At the r2SCAN molecular dynamics level, the recoil ejection of F from the surface of initially bare amorphous InGaZnO4, then modified (added HF: 6.0 per nm²) (kick along the outward normal to the F atom, which has 1 F-Zn and 1 F-In bonds to the surface and lies 0.38 Å below the highest atom, 1.16 nm² cell at 0 K) (remark: not checked against measurements; the fragment may still share charge with the slab where its flight was stopped; a learned potential made the glass; from the kinematics of one elastic head-on hit from behind, so not a sputtering threshold) shows a He ion energy at which the maximum energy transfer equals the threshold recoil energy of 10.4 eV, a Ne ion energy at which the maximum energy transfer equals the threshold recoil energy of 6.01 eV, an Ar ion energy at which the maximum energy transfer equals the threshold recoil energy of 6.88 eV, a Kr ion energy at which the maximum energy transfer equals the threshold recoil energy of 9.97 eV, a Xe ion energy at which the maximum energy transfer equals the threshold recoil energy of 13.6 eV and a minimum incident electron energy to transfer the threshold recoil energy of 49.6 keV.